Calculated properties

Au3Cu, slab model of the (0001) surface, about 12 Å thick ({0001} on the underlying hexagonal axes) | r2SCAN (remark: doubtful) | density of states within about 0.2 eV of the Fermi level: 0.281 states/eV per atom
WPt2Ni2 in C2/m, (100) slab, 9.0 Å film | r²SCAN+rVV10 | density of states within about 0.2 eV of the Fermi level: 0.834 states/eV per atom